crystal	case	method	remark	result
the reaction Ir(EtCp)(cod)* → Ir(cyclo[C(CH2CH2)CHCHCHCH])(cod)* + H* on Ir(100)	cod: 1,5-cyclooctadiene	harmonic transition-state theory on r2SCAN+rVV10//rev-vdW-DF2	the same calculation in rev-vdW-DF2 missed its lab check on barriers; an adsorbate's ring lies on the surface, and has nearly left its metal	300 °C reverse rate constant per site at unit coverages, log10(k/s⁻¹) -22.7
elementary step C2H2* → CHC* + H* on RuSi(110) (CsCl structure, Ru/Si termination) precovered with 14.4 Si nm⁻²	0.97 nm² cell	harmonic transition-state theory on r2SCAN+rVV10//rev-vdW-DF2	the same calculation in rev-vdW-DF2 missed its lab check on clean surfaces' barriers; an adsorbed state may be short-lived; the surface itself rearranges; the barrier may be too high, as the path starts above the reactants' lowest state; the barrier may be too low, as DFT didn't follow the whole path	300 °C reverse rate constant per site at unit coverages, log10(k/s⁻¹) 3.9
the reaction SiCl2* → SiCl* + Cl* on Co/Si-terminated CoSi(100) precovered with 10.2 O per nm²	1.17 nm² cell	harmonic transition-state theory on RPBE//rev-vdW-DF2	the surface itself rearranges; the layer rearranges into a lower form than its reference; an adsorbed state may be short-lived; the saddle has no imaginary mode on a rigid slab; counts from the reactant's rearranged layer; may include a further rebuilding of the surface	300 °C reverse rate constant per site at unit coverages, log10(k/s⁻¹) 10.0
SiHCl3(ads) → SiHCl2(ads) + Cl(ads) on Si-terminated IrSi(011), axes b < a < c, at an Ir precoverage of 19.1 nm⁻²	1.57 nm² cell	harmonic transition-state theory on r2SCAN+rVV10//rev-vdW-DF2	the same calculation in rev-vdW-DF2 missed its lab check on clean surfaces' barriers; an adsorbed state may be short-lived; the surface itself rearranges; the saddle is mainly another motion than the bond's breaking	300 °C reverse rate constant per site at unit coverages, log10(k/s⁻¹) -2.7
the reaction RhCl(PF3)2* → RhCl(PF3)* + PF3* on Rh(211)	-	harmonic transition-state theory on RPBE//rev-vdW-DF2	it probably has a faster way to split; no saddle, as the path falls straight to the products	300 °C reverse rate constant per site at unit coverages, log10(k/s⁻¹) 2.9; log10 of the reactive sticking coefficient at 300 °C 0.0
TiBr4* + SiI3* → TiBr3* + SiBrI3* over Si-terminated C49 TiSi2(021), with the axes ordered a < c < b	-	harmonic transition-state theory on optB88-vdW//rev-vdW-DF2	the same calculation in rev-vdW-DF2 missed its lab check on barriers; the surface itself rearranges; close to its periodic image, so may depend on the cell's size; only an estimate, as no saddle converged; further bonds break past the saddle	300 °C reverse rate constant per site at unit coverages, log10(k/s⁻¹) 6.8
CF2O* → CFO* + F* on Pt(111)	-	harmonic transition-state theory on RPBE//rev-vdW-DF2	-	300 °C reverse rate constant per site at unit coverages, log10(k/s⁻¹) 5.2; log10 of the reactive sticking coefficient at 300 °C -13.8
elementary step Si(CH3)3(OC(CH3)(CHC(CH3)(O)))* → Si(CH3)3* + acac* over Co(0001)	acac: acetylacetonate	harmonic transition-state theory on RPBE//rev-vdW-DF2	-	300 °C reverse rate constant per site at unit coverages, log10(k/s⁻¹) 0.2; log10 of the reactive sticking coefficient at 300 °C -27.0